First-principles data

Task: estimate the r2SCAN+rVV10 result for a surface Mo atom (bonded to H and 10 Mo, and to C of the adsorbate; 0.1 Å above the adsorbate-free surface's top heavy atom; one of 2 alike) beside the adsorbed product of the step Me* → CH2* + H* (earlier: Me is adsorbed alone) on pristine molybdenum (110) substrate (areal coverage of 0.89 per square nanometer) (remark: the product may have lower forms).
Answer: Mo–H bond length 2.04 angstrom, length of the shortest molybdenum–molybdenum bond 2.68 angstrom, max. Mo-Mo bond distance 3.16 angstrom and Mo–C(ads) bond length 2.35 angstrom